Computed values

| formula | symmetry | system | functional | remark | result |
|---|---|---|---|---|---|
| Fe3PtPd2 | Pmmm | (110) surface, 8.7 Å film | BEEF-vdW | - | mean density of states in a window of roughly ±0.2 eV centred on EF 0.874 states/eV per atom; spin polarization P close to the Fermi level -71.13 %; maximum local spin moment 3.066 μB |
| orthorhombic Ti2V2GaS8(110) surface | Imm2 | 14.5 Å thick film | DFT-r2SCAN | - | mean density of states in a window of roughly ±0.2 eV centred on EF 0.142 states/eV per atom; spin polarization P close to the Fermi level 74.83 %; maximum local spin moment 1.978 μB |
| tetragonal MnCoSe2 | P-4m2 | 2D sheet, thickness of 4 layers | DFT (LDA) | doubtful | mean density of states in a window of roughly ±0.2 eV centred on EF 1.020 states/eV per atom; spin polarization P close to the Fermi level -41.64 %; maximum local spin moment 2.034 μB |
| tetragonal Au5Cu4Ge(101) surface | P4/mmm | 6.1 Å thick film | DFT-r2SCAN | - | mean density of states in a window of roughly ±0.2 eV centred on EF 0.357 states/eV per atom |
| Fe5WSi4 | - | (110)-oriented film, thickness: approx. 8 Å, indexing: ordered cell, substitution: Cr for outermost Fe | DFT-PBEsol | doubtful | mean density of states in a window of roughly ±0.2 eV centred on EF 0.801 states/eV per atom; spin polarization P close to the Fermi level -5.37 %; maximum local spin moment 1.843 μB |
| O3-NaTiS2 | R-3m | (11-20) surface, 3.5 Å film | DFT-HSE06 | - | mean density of states in a window of roughly ±0.2 eV centred on EF 0.527 states/eV per atom |
| tetragonal LaRhNiAl2(100) surface | P4/nmm | 4.3 Å thick film | DFT-HSE06 | - | mean density of states in a window of roughly ±0.2 eV centred on EF 0.431 states/eV per atom |
| tetragonal GaSnBi(100) surface | I4mm | 12.0 Å thick film | WC | - | mean density of states in a window of roughly ±0.2 eV centred on EF 0.483 states/eV per atom |
| Hf5Bi4 | I4/m | (001) surface, 5.7 Å film | r2SCAN+D3(BJ) | - | mean density of states in a window of roughly ±0.2 eV centred on EF 0.913 states/eV per atom |
| tetragonal Ti5WZn2(100) surface | I4/mmm | 11.3 Å thick film | DFT-HSE06 | - | mean density of states in a window of roughly ±0.2 eV centred on EF 0.838 states/eV per atom |
| SrNiCu2 | R3m | - | DFT-PBEsol | - | mean density of states in a window of roughly ±0.2 eV centred on EF 0.464 states/eV per atom; Fermi velocity averaged over the Fermi surface 5.317 10⁵ m/s; Hill shear modulus 31.03 GPa; VRH Young's modulus 80.95 GPa; elastic constant C11 169.6 GPa; elastic constant C12 61.00 GPa |
| hexagonal Ca3Pd2Ga3Ge(10-10) surface | P-62m | 6.3 Å thick film | DFT-HSE06 | - | mean density of states in a window of roughly ±0.2 eV centred on EF 0.310 states/eV per atom |